hydroxylated monoclinic ZrO2(-111), with 4.5 bridging OH per nm², N atom (bonded to 2 C and Hf, and to Zr of the surface; one of 2 alike) of intact adsorbed HfCp(NMe2)3, coverage 0.75 per nm² | r2SCAN ΔSCF on r2SCAN+rVV10 geometries (remark: its lab check passed, but had no case like this; partly dissociated, with a bond stretched by over 18%; at best metastable, as a reacted form is lower; a bond of the surface opens) | N 1s binding energy (referenced to the vacuum level of the adsorbate-free surface, calibrated to one measured line): 402.51 eV
hydroxylated wurtzite ZnO(10-10), with 3.0 terminal OH, 3.0 bridging OH and 3.0 H2O per nm², N atom (in C8H25HfN4; bonded to 2 C and Hf; one of 3 alike) of reacted Hf(NMe2)4 (turned into C8H25HfN4 (with H from the slab, on O)), coverage 0.75 per nm² | r2SCAN ΔSCF on r2SCAN+rVV10 geometries (remark: its lab check passed, but had no case like this; other products may be lower) | N 1s binding energy (referenced to the vacuum level of the adsorbate-free surface, calibrated to one measured line): 402.34 eV
clean (100) surface of TiN, N atom (in C2H6N; bonded to 2 C, and to Ti of the surface) of the adsorbed product of the step SiH(NMe2)3 → SiH(NMe2)2* + NMe2*, adsorbed at a surface density of 0.86 × 10¹⁴ per cm² | r2SCAN ΔSCF on r2SCAN+rVV10 geometries (remark: its lab check passed, but had no case like this; the program warned about the relaxation's electronic state; the product may have lower forms) | N 1s core-level binding energy relative to EF (calibrated against one experimental peak): 397.81 eV | ΔEB(N 1s) relative to the substrate line: 0.59 eV | N 1s CLS in the initial-state approximation, relative to the substrate peak: -0.37 eV | final-state term of ΔEB(N 1s) relative to the substrate peak: 0.96 eV
α-cristobalite SiO2(101) with 4.9 single silanols per nm², N atom (in C2H9N2Si; bonded to 2 C and Si; accepting an H bond from O) of the adsorbed product of the step O-SiH(NMe2)2* + NH3 → O-SiH(NH2)(NMe2)* + HNMe2 (earlier: SiH(NMe2)3 binds at O-H and loses NMe2 as HNMe2), coverage 0.61 per nm² | PBEsol ΔSCF on r2SCAN+rVV10 geometries (remark: its lab check passed, but had no case like this; the product may have lower forms) | N 1s binding energy (referenced to the vacuum level of the adsorbate-free surface, calibrated to one measured line): 404.53 eV
AlN(0001), with three F for every four top Al atoms, N atom (bonded to H and 2 C, and to Al of the surface; donating 2 H bonds to F) of intact adsorbed HNMe2, coverage 1.00 per nm² | PBEsol ΔSCF on r2SCAN+rVV10 geometries (remark: its lab check passed, but had no case like this; the slab has an unscreened polarization field; the slab's own field lowers the top's lines by roughly 0.55 eV against the substrate's; a bond of the surface opens) | N 1s binding energy (referenced to the vacuum level of the adsorbate-free surface, calibrated to one measured line): 406.23 eV | ΔEB(N 1s) relative to the substrate line: 2.76 eV
hydroxylated monoclinic HfO2(-111), with 2.3 terminal OH and 2.3 bridging OH per nm², N atom (bonded to 2 C and Sn; N-C 1.44 to 1.45 Å, N-Sn 2.07 Å) of intact adsorbed Sn(NMe2)4, coverage 0.76 per nm² | PBEsol ΔSCF on r2SCAN+rVV10 geometries (remark: its lab check passed, but had no case like this; at best metastable, as a reacted form is lower) | N 1s binding energy (referenced to the vacuum level of the adsorbate-free surface, calibrated to one measured line): 402.96 eV
bare (0001) β-Si₃N₄, surface N atom (bonded to 2 Si, and to C and Mo of the adsorbate; 0.3 Å below the adsorbate-free surface's top heavy atom) beside reacted Mo(CO)6 (split into C5MoO5 (on N and Si) and CO (on N and Si)), adsorbed at a surface density of 0.67 × 10¹⁴ per cm² | HSE06 ΔSCF on r2SCAN+rVV10 geometries (remark: its lab check passed, but had no case like this; the surface is metastable, as it has a lower form; other products may be lower) | N 1s binding energy (referenced to the vacuum level of the adsorbate-free surface, calibrated to one measured line): 404.23 eV | ΔEB(N 1s) relative to the substrate line: 1.57 eV
OH-covered β-Ga₂O₃(010) (terminal hydroxyl density 5.8 nm⁻², bridging hydroxyl density 5.8 nm⁻²), N atom (in C4H13N2OSn; bonded to 2 C and Sn, and to Ga of the surface) of the adsorbed product of the step O-Sn(NMe2)3* + H2O → O-Sn(NMe2)2(OH)* + HNMe2 (earlier: Sn(NMe2)4 binds at O-H and loses NMe2 as HNMe2), adsorbed at a surface density of 0.73 × 10¹⁴ per cm² | HSE06 ΔSCF on r2SCAN+rVV10 geometries (remark: its lab check passed, but had no case like this; the product may have lower forms) | N 1s binding energy (referenced to the vacuum level of the adsorbate-free surface, calibrated to one measured line): 403.92 eV
bare anatase TiO2(101), N atom (in C2H6N; bonded to 2 C, and to Ti of the surface; one of 2 alike) of the adsorbed product of the step Hf(NMe2)3* → Hf(NMe2)2* + NMe2* (earlier: Hf(NMe2)4 dissociates at its bond to NMe2), coverage 0.86 per nm² | HSE06 ΔSCF on r2SCAN+rVV10 geometries (remark: its lab check passed, but had no case like this; the product may have lower forms) | N 1s binding energy (referenced to the vacuum level of the adsorbate-free surface, calibrated to one measured line): 403.30 eV
Ru(0001) with one fcc-bound H atom per top-layer Ru atom, N atom (in a molecule with no bond to the surface; bonded to H, C and N) of intact adsorbed benzotriazole, adsorbed at a surface density of 0.99 × 10¹⁴ per cm² | PBEsol ΔSCF on r2SCAN+rVV10 geometries (remark: its lab check passed, but had no case like this; a charge-transfer final state, so the main line may lie higher) | N 1s core-level binding energy relative to EF (calibrated against one experimental peak): 400.67 eV
clean (10-10) surface of GaN, surface N atom (bonded to 3 Ga, and to Ti of the adsorbate; 0.1 Å below the adsorbate-free surface's top heavy atom; one of 2 alike) beside intact adsorbed TiCl4, adsorbed at a surface density of 1.01 × 10¹⁴ per cm² | PBEsol ΔSCF on r2SCAN+rVV10 geometries (remark: its lab check passed, but had no case like this; partly dissociated, with a bond stretched by over 18%) | N 1s binding energy (referenced to the vacuum level of the adsorbate-free surface, calibrated to one measured line): 402.10 eV | ΔEB(N 1s) relative to the substrate line: 0.02 eV
clean c-TaN(100) with a distorted structure, N atom (bonded to H, C and N, and to Ta of the surface) of intact adsorbed benzotriazole, adsorbed at a surface density of 0.65 × 10¹⁴ per cm² | r2SCAN ΔSCF on r2SCAN+rVV10 geometries (remark: its lab check passed, but had no case like this; the thin slab distorts; the surface is metastable, as it has a lower form; the slab is probably too thin, so it may be 0.4 eV off) | N 1s core-level binding energy relative to EF (calibrated against one experimental peak): 400.76 eV | ΔEB(N 1s) relative to the substrate line: 2.34 eV | N 1s CLS in the initial-state approximation, relative to the substrate peak: 1.25 eV | final-state term of ΔEB(N 1s) relative to the substrate peak: 1.09 eV
bare Si(111), with adatoms and rest atoms (2×2), N atom (bonded to 2 H and C) of intact adsorbed aniline, adsorbed at a surface density of 0.65 × 10¹⁴ per cm² | PBEsol ΔSCF on r2SCAN+rVV10 geometries (remark: the real surface's full reconstruction is left out) | N 1s binding energy (referenced to the vacuum level of the adsorbate-free surface, calibrated to one measured line): 404.20 eV